DFT (r2SCAN) gives tetragonal GaAg15Mg4 (P4/mmm) a shortest Ag–Ag bond length of 2.88 Å, a first-neighbor distance r(Ag–Ga) of 2.88 Å and a first-neighbor distance r(Mg–Ag) of 2.91 Å.
DFT (r2SCAN) gives tetragonal CuScSb2 (P4/nmm) a first-neighbor distance r(Cu–Sb) of 2.64 Å, a shortest Sb–Sb bond length of 2.96 Å and a first-neighbor distance r(Sc–Sb) of 3.08 Å.
r²SCAN+rVV10 predicts that rhombohedral UMgBa3S6 (R-3c) has a first-neighbor distance r(Mg–S) of 2.60 Å, a first-neighbor distance r(U–S) of 2.73 Å and a first-neighbor distance r(Ba–S) of 3.14 Å.
DFT (r2SCAN) predicts that triclinic KC2O2N5 (P-1) has a first-neighbor distance r(O–N) of 1.22 Å, a first-neighbor distance r(C–N) of 1.32 Å, a shortest N–N bond length of 1.32 Å and a first-neighbor distance r(K–O) of 2.69 Å.
DFT (r2SCAN) predicts that Rb2PtF4 (P4/mmm) has a first-neighbor distance r(Pt–F) of 1.99 Å and a first-neighbor distance r(Rb–F) of 2.91 Å.
r²SCAN+rVV10 predicts that triclinic C16H23NO8 (P1) has a first-neighbor distance r(C–H) of 1.08 Å, a first-neighbor distance r(C–O) of 1.21 Å, a first-neighbor distance r(O–N) of 1.23 Å and a shortest C–C bond length of 1.33 Å.
DFT (r2SCAN) predicts that Na5WO4N (Cmc21) has a first-neighbor distance r(W–N) of 1.78 Å, a first-neighbor distance r(W–O) of 1.93 Å and a first-neighbor distance r(Na–O) of 2.24 Å.
r²SCAN+U gives double perovskite MoNiBa2O6 (Fm-3m) a first-neighbor distance r(Mo–O) of 1.93 Å, a first-neighbor distance r(Ni–O) of 2.11 Å and a first-neighbor distance r(Ba–O) of 2.85 Å.
DFT (r2SCAN) gives tetragonal Cu2RhY (I4/mmm) a shortest Cu–Cu bond length of 2.73 Å and a first-neighbor distance r(Y–Rh) of 2.73 Å.
r²SCAN+U gives RbNpVBr6 (P-31c) a first-neighbor distance r(V–Br) of 2.68 Å, a first-neighbor distance r(Np–Br) of 2.91 Å and a first-neighbor distance r(Rb–Br) of 3.44 Å.
DFT (r2SCAN) gives hexagonal PbCuEr (P63mc) a first-neighbor distance r(Cu–Pb) of 2.73 Å and a first-neighbor distance r(Er–Cu) of 2.89 Å.
r²SCAN+rVV10 gives C20H24N8O6S6 (P-1) a first-neighbor distance r(H–N) of 1.01 Å, a first-neighbor distance r(C–H) of 1.08 Å, a shortest N–N bond length of 1.27 Å, a first-neighbor distance r(C–N) of 1.32 Å, a shortest C–C bond length of 1.34 Å and a first-neighbor distance r(O–S) of 1.47 Å.
r²SCAN+rVV10 gives monoclinic NpTl5Se4 (C2/m) a first-neighbor distance r(Np–Se) of 2.93 Å and a first-neighbor distance r(Tl–Se) of 2.93 Å.
DFT (r2SCAN) gives tetragonal Ru5ScY2B2 (P4/mbm) a first-neighbor distance r(Ru–B) of 2.22 Å, a first-neighbor distance r(Sc–Ru) of 2.75 Å and a first-neighbor distance r(Y–B) of 2.77 Å.
r²SCAN+rVV10 predicts that orthorhombic C5H2AgN5 (Pna21) has a first-neighbor distance r(N–H) of 1.01 Å, a first-neighbor distance r(C–N) of 1.16 Å and a first-neighbor distance r(Ag–N) of 2.21 Å.
DFT (r2SCAN) predicts that trigonal Ni2HfLaSi2 (P-3m1) has a first-neighbor distance r(Ni–Si) of 2.38 Å, a first-neighbor distance r(Hf–Ni) of 2.68 Å and a first-neighbor distance r(La–Si) of 3.19 Å.
DFT (r2SCAN) gives orthorhombic TiCu2SrS4 (I222) a first-neighbor distance r(Cu–S) of 2.19 Å, a first-neighbor distance r(Ti–S) of 2.28 Å and a first-neighbor distance r(Sr–S) of 3.15 Å.
DFT (r2SCAN) predicts that tetragonal AlPt12Zr3 (P4/mmm) has a first-neighbor distance r(Pt–Al) of 2.76 Å, a shortest Pt–Pt bond length of 2.76 Å and a first-neighbor distance r(Zr–Pt) of 2.81 Å.
DFT (r2SCAN) predicts that LaIrPdSi2 (I-4m2) has a first-neighbor distance r(Ir–Si) of 2.45 Å, a first-neighbor distance r(Pd–Si) of 2.45 Å and a first-neighbor distance r(La–Si) of 3.23 Å.
DFT (r2SCAN) gives orthorhombic CuFe5Hf6 (Immm) a first-neighbor distance r(Hf–Fe) of 2.70 Å and a first-neighbor distance r(Hf–Cu) of 2.75 Å.
DFT (r2SCAN) gives monoclinic K6HF5 (C2/m) a first-neighbor distance r(K–F) of 2.63 Å and a first-neighbor distance r(K–H) of 2.72 Å.
r²SCAN+U gives rhombohedral Mo3RbCs2F12 (R-3m) a first-neighbor distance r(Mo–F) of 2.02 Å, a first-neighbor distance r(Rb–F) of 2.83 Å and a first-neighbor distance r(Cs–F) of 2.91 Å.
DFT (r2SCAN) predicts that hexagonal LuK3Ge2O7 (P63/mmc) has a first-neighbor distance r(Ge–O) of 1.74 Å, a first-neighbor distance r(Lu–O) of 2.20 Å and a first-neighbor distance r(K–O) of 2.88 Å.
DFT (r2SCAN) gives orthorhombic Pd3Rh3Ti2 (Pmmm) a first-neighbor distance r(Ti–Rh) of 2.67 Å, a first-neighbor distance r(Rh–Pd) of 2.70 Å and a shortest Pd–Pd bond length of 2.71 Å.
DFT (r2SCAN) predicts that orthorhombic IrRuLa4 (Cmmm) has a first-neighbor distance r(La–Ru) of 2.86 Å and a first-neighbor distance r(La–Ir) of 2.88 Å.
DFT (r2SCAN) predicts that orthorhombic RhV (Cmmm) has a shortest V–V bond length of 2.36 Å and a first-neighbor distance r(V–Rh) of 2.63 Å.
DFT (r2SCAN) predicts that Sr2ScAu3Sn4 (P-4m2) has a first-neighbor distance r(Au–Sn) of 2.71 Å, a first-neighbor distance r(Sc–Sn) of 2.87 Å and a first-neighbor distance r(Sr–Au) of 3.48 Å.
DFT (r2SCAN) gives tetragonal In2Pt9Co (P4/mmm) a first-neighbor distance r(Co–Pt) of 2.72 Å, a shortest Pt–Pt bond length of 2.72 Å and a first-neighbor distance r(Pt–In) of 2.80 Å.
DFT (r2SCAN) predicts that monoclinic BiErBa2O6 (C2/m) has a first-neighbor distance r(Bi–O) of 2.10 Å, a first-neighbor distance r(Er–O) of 2.20 Å and a first-neighbor distance r(Ba–O) of 2.77 Å.
r²SCAN+rVV10 gives cubic SnCaFr2Cl6 (Fm-3m) a first-neighbor distance r(Ca–Cl) of 2.69 Å, a first-neighbor distance r(Sn–Cl) of 2.79 Å and a first-neighbor distance r(Fr–Cl) of 3.87 Å.
DFT (r2SCAN) predicts that orthorhombic Al3InLa2 (Fmmm) has a shortest Al–Al bond length of 2.56 Å, a first-neighbor distance r(In–Al) of 2.67 Å, a first-neighbor distance r(La–Al) of 3.41 Å and a first-neighbor distance r(La–In) of 3.45 Å.
r²SCAN+rVV10 gives Tl3ScNp2Te6 (C2/m) a first-neighbor distance r(Sc–Te) of 2.97 Å, a first-neighbor distance r(Np–Te) of 3.14 Å and a first-neighbor distance r(Tl–Te) of 3.40 Å.